Tantalum at the silicon position in zinc-blende SiGe (an ordered alloy, charge 0, spin 1/2, about D2d symmetry, nucleus: Si with 4 Ge at 2.39 to 2.41 Å, 3.97 Å from the atom with the most spin, mean of 8 alike) was studied in DD-PBE0 on HSE06 geometries (remark: the isotropic part lacks core polarization), where its ²⁹Si isotropic hf coupling (Axx + Ayy + Azz)/3 equals -36.8 MHz and its anisotropic HF interaction constant b for ²⁹Si (defined by A∥ = a + 2b) equals -1.25 MHz.